Calculated properties

Crystal, Space group, System, Method, Remark, Result
*SiF2I → *SiF2 + *I on TaSi2(10-12) (Si-terminated), -, -, RPBE//rev-vdW-DF2, not checked against measurements; the surface itself rearranges, reaction energy with each species adsorbed separately -0.14 eV
Yb-doped tetragonal (P42/nmc) Hf0.5Zr0.5O2 with Yb on 12.5% of cation sites and compensating vacancies on 3.12% of O sites, -, "zero pressure, one Hf14Zr14Yb4O62 SQS", DFT (PBEsol), not checked against measurements, smallest of the three pseudocubic lattice parameters 5.093 Å; second-longest pseudocubic lattice parameter 5.095 Å; longest pseudocubic lattice parameter 5.121 Å
Nb4N3, I4/mmm, "Ru on Nb's site, the lowest of the inequivalent sites", PBEsol on r²SCAN geometries, not checked against measurements, "Ru impurity formation energy, referenced to bulk Ru and bulk Nb 2.33 eV"
ScCp2Cl dechlorination (ScCp2Cl* + AlI3* → ScCp2* + AlClI3*) over Al/Sc-terminated Al3Sc(111), -, -, RPBE//rev-vdW-DF2, this method puts whole depositions too far uphill, reaction energy with each species adsorbed separately 1.02 eV